| crystal | space group | case | theory | calculated band gap [eV] |
|---|---|---|---|---|
| Hf2Zr2Se7Te | Cm | -1% uniaxial strain along [001] | HSE06+D3(BJ) | 0.33 |
| orthorhombic tin cadmium zinc selenide (SnCdZnSe3) | #44 | - | HSE06 | 1.27 |
| Mg2CdZn2Te5 | I-4m2 | - | MN15 | 3.07 |
| rhombohedral InScMgSiO6 | #146 | - | AM05 | 3.40 |